Calculated properties

Crystal, Space group, Functional, Formation energy [eV/atom]
Mg6InAl, Amm2, DFT (LDA), -0.03